Calculated properties

Q: What does ωB97M-V//ωB97X-D3(BJ) give for gaseous ScH (name: scandium monohydride)?
A: The Sc 4s share of the extra electron's orbital in the relaxed anion is 64 %, the H 1s share of the extra electron's orbital in the relaxed anion is 9 %, the Sc 3d share of the extra electron's orbital in the relaxed anion is 5 %, the share of the extra electron's orbital in the relaxed anion that lies outside the free atoms' occupied shells is 23 % and the root-mean-square radius of the extra electron's orbital in the relaxed anion is 2.8 Å.